According to DFT (r2SCAN), substitutional S on the As site ($\mathrm{S_{As}}$) in c-BAs (neutral, 1 unpaired electron) has a S–B interatomic distance (3 closest B neighbours) of 1.96 Å, a stretching force constant between sulfur and each of its 3 nearest boron atoms of 5.8 eV/Å², a d(S–B) for the 4th nearest B atom of 2.58 Å and a S–B stretching force constant for the 4th nearest B atom of 0.6 eV/Å².